DFT results

Within GGA-PBEsol, the polar Pca2₁ phase of HfO2 with 6.25 cat.% Ca and compensating vacancies on 3.12% of O sites (Hf30Ca2O62 SQS (one configuration), (111) film strained biaxially by -2%, collective polarization reversal, o-t-o path) (remark: the same calculation in r2SCAN+rVV10 missed its lab check; the tetragonal structure is distorted; real films switch at far lower fields) is found to have an intrinsic coercive field from the maximum slope of the switching path, forward of 10.2 MV/cm and an intrinsic coercive field from the maximum slope of the switching path, backward of 13.9 MV/cm.
Within r²SCAN, the polar Pca2₁ phase of Hf0.5Zr0.5O2 with 3.12 cat.% Ba and compensating vacancies on 1.56% of O sites ((111) film with ε_xx = ε_yy = -2% in the film plane, one Zr16Hf15BaO63 SQS supercell, homogeneous reversal via space group Pbcm, O atoms traversing the cation planes) (remark: the same calculation in r2SCAN+rVV10 missed its lab check; real films switch at far lower fields) is found to have an intrinsic coercive field from the maximum slope of the switching path, forward of 16.5 MV/cm and an intrinsic coercive field from the maximum slope of the switching path, backward of 18.7 MV/cm.
the polar Pca2₁ phase of Hf0.5Zr0.5O2 with 3.12 cat.% Be and compensating vacancies on 1.56% of O sites ((001) film with ε_xx = ε_yy = -2% in the film plane, one Zr16Hf15BeO63 SQS supercell, homogeneous reversal via space group Pbcm, O atoms traversing the cation planes) was studied in r²SCAN (remark: the same calculation in r2SCAN+rVV10 missed its lab check; real films switch at far lower fields), where its intrinsic coercive field from the maximum slope of the switching path, forward equals 16.8 MV/cm and its intrinsic coercive field from the maximum slope of the switching path, backward equals 17.7 MV/cm.
HfO2 (Pca2₁) doped with Ti at 12.5% of the cation sublattice ((111) film with ε_xx = ε_yy = 0% in the film plane, one Hf28Ti4O64 SQS supercell, homogeneous reversal via space group Pbcm, O atoms traversing the cation planes) was studied in GGA-PBEsol (remark: the same calculation in r2SCAN+rVV10 missed its lab check; real films switch at far lower fields), where its intrinsic coercive field from the maximum slope of the switching path, forward equals 16.0 MV/cm and its intrinsic coercive field from the maximum slope of the switching path, backward equals 16.3 MV/cm.
polar orthorhombic (Pca21) HfO2 with Ti on 6.25% of the cation sites ((111) film at -2% biaxial strain, one quasi-random Hf30Ti2O64 cell, uniform polarization reversal through the tetragonal structure) was studied in r2SCAN+rVV10 (remark: this method missed its lab check; real films switch at far lower fields), where its intrinsic coercive field from the maximum slope of the switching path, forward equals 13.7 MV/cm and its intrinsic coercive field from the maximum slope of the switching path, backward equals 12.0 MV/cm.
Within r2SCAN+rVV10, vacancy-compensated, anion-doped Pca2₁ Hf0.5Zr0.5O2 with N on 3.12% of anion sites and 1.56% of O sites empty ((001) film with ε_xx = ε_yy = 0% in the film plane, one Hf16Zr16O61N2 SQS supercell, homogeneous reversal via space group Pbcm, O atoms traversing the cation planes) (remark: this method missed its lab check; real films switch at far lower fields) is found to have an intrinsic coercive field from the maximum slope of the switching path, forward of 17.7 MV/cm and an intrinsic coercive field from the maximum slope of the switching path, backward of 16.8 MV/cm.
polar Pca2₁ orthorhombic Hf0.5Zr0.5O2 ((011) film with ε_xx = ε_yy = -3% in the film plane, one Hf16Zr16O64 SQS supercell, homogeneous reversal, former spacer layers carrying the polarization afterwards and former polar layers acting as spacers) was studied in r2SCAN+rVV10 (remark: this method missed its lab check; real films switch at far lower fields), where its intrinsic coercive field from the maximum slope of the switching path, forward equals 11.8 MV/cm and its intrinsic coercive field from the maximum slope of the switching path, backward equals 11.9 MV/cm.
In-doped wurtzite GaN with In on 16.7% of cation sites ((0001) epitaxial film, biaxial strain of +1%, alloy modelled by one Ga40In8N48 SQS, spatially uniform P reversal passing through hexagonal BN-like layers) was studied in DFT-LDA (remark: the same calculation in r2SCAN+rVV10 missed its lab check; real films switch at far lower fields), where its intrinsic coercive field from the maximum slope of the switching path, forward equals 41.0 MV/cm and its intrinsic coercive field from the maximum slope of the switching path, backward equals 40.9 MV/cm.
Within r²SCAN, polar orthorhombic (Pca21) HfO2 with Al on 6.25% of the cation sites and Mo on 3.12% of the cation sites (stress-free, one quasi-random Hf29Al2MoO64 cell, uniform polarization reversal with oxygen crossing the cation planes, through Pbcm) (remark: the same calculation in r2SCAN+rVV10 missed its lab check; real films switch at far lower fields) is found to have an intrinsic coercive field from the maximum slope of the switching path, forward of 16.7 MV/cm and an intrinsic coercive field from the maximum slope of the switching path, backward of 16.0 MV/cm.
polar orthorhombic (Pca21) ZrO2 with Ca on 6.25% of the cation sites and Ta on 12.5% of the cation sites (stress-free, one quasi-random Zr26Ta4Ca2O64 cell, uniform polarization reversal through the tetragonal structure) was studied in GGA-PBEsol (remark: the same calculation in r2SCAN+rVV10 missed its lab check; real films switch at far lower fields), where its intrinsic coercive field from the maximum slope of the switching path, forward equals 9.7 MV/cm and its intrinsic coercive field from the maximum slope of the switching path, backward equals 10.5 MV/cm.
Y-doped wurtzite AlN with Y on 8.33% of cation sites ((0001) epitaxial film, biaxial strain of +1%, alloy modelled by one Al44Y4N48 SQS, spatially uniform P reversal passing through hexagonal BN-like layers) was studied in GGA-PBEsol (remark: the same calculation in r2SCAN+rVV10 missed its lab check; real films switch at far lower fields), where its intrinsic coercive field from the maximum slope of the switching path, forward equals 28.1 MV/cm and its intrinsic coercive field from the maximum slope of the switching path, backward equals 28.0 MV/cm.
Be and Ti co-doped wurtzite GaN (8.33% and 8.33% of cation sites, respectively) (zero stress, single Ga40Be4Ti4N48 SQS, homogeneous polarization switching via the nonpolar h-BN-like phase) was studied in DFT-LDA (remark: the same calculation in r2SCAN+rVV10 missed its lab check; real films switch at far lower fields), where its intrinsic coercive field from the maximum slope of the switching path, forward equals 31.1 MV/cm and its intrinsic coercive field from the maximum slope of the switching path, backward equals 29.7 MV/cm.